Calculated properties

compound & symmetry & system & method & remark & result \\
\hline
Zn8SeTe7 & P3m1 & point defect H_i (q = 0), cell size N_atoms = 48 & r²SCAN0 & - & calculated widest band gap in the vicinity of the Fermi level 2.553 eV; calculated E_gap (HOMO-LUMO) 0.000 eV \\
NbMo2Pt2Si6 & Cm & - & optB88-vdW & doubtful: it includes the strain energy of another functional's geometry & formation energy from the elements -0.25 eV/atom \\
Li2BF5 & Fddd & point defect Si_B, 1/4 substitution & HSE06 hybrid DFT & - & calculated widest band gap in the vicinity of the Fermi level 3.572 eV; calculated E_gap (HOMO-LUMO) 3.443 eV; total spin magnetic moment of the cell 1 Bohr magnetons; largest atomic spin magnetic moment 0.299 Bohr magnetons \\
V2MoPd & P4/mmm & (110) slab, slab thickness = 6.5 Å & r2SCAN meta-GGA & - & mean NN distance 2.548 angstrom; film thickness measured between the outermost atomic centers 4.263 angstrom; shortest nearest-neighbor distance 2.521 angstrom \\